{"formula": "CaC2-II(010) surface", "case": "4.1 Å thick film", "xc": "PBEsol", "surface formation energy [J m-2]": 0.84}
{"formula": "NbRu2Al(110) surface", "sg": "Fm-3m", "case": "4.3 Å thick film", "xc": "SevenNet-l3i5 (machine-learned potential)", "surface formation energy [J m-2]": 2.40}
{"formula": "Cd2SeS", "sg": "P-4m2", "case": "neutral point defect S_Se (site 1 of 2), 24-atom supercell, referenced to the pure elements", "xc": "PBEsol", "remark": "doubtful", "formation energy [eV]": -0.12}
{"formula": "rock-salt MnO", "case": "point defect Au_Mn, substituted fraction x = 1/16", "xc": "LDA", "remark": "not the ground state; doubtful: it includes the strain energy of another functional's geometry", "energy of substitution [eV]": 2.53}